Simulation summary

When PdAgCuSe4 (No. 74) is calculated with BEEF-vdW, the computed band gap is 0.00 eV. We ran DFT-LDA on HfZrTi2V2Ru2 (P-4m2) and found that its net magnetic moment is 0.00 μB per atom. We ran HSE on Ti2Ru7 (Fmmm) (+1% uniaxial strain along [001]) and found that its density of states within about 0.2 eV of the Fermi level is 0.845 states/eV per atom, its energy relative to the unstrained cell is 0.929 meV/atom and its uniaxial stress, positive in tension is 2.163 GPa. We ran HSE on NaLi2CrF6 (R-3) (on the lattice of NaLi2MoF6) and found that its net magnetic moment is 0.30 μB per atom.